[MACE-MPA-0 (machine-learned potential)] B1 ZrN, neutral C at an interstitial site, 32-atom cell, N-rich: formation energy = 3.99 eV
[DFT-PBEsol] (11-20)-oriented Sn2SSe surface (space group R-3m), 6.2 Å film: mean distance to the nearest neighbour = 2.791 Å, distance between the film's outermost nuclei = 3.952 Å, shortest distance between two atoms = 2.714 Å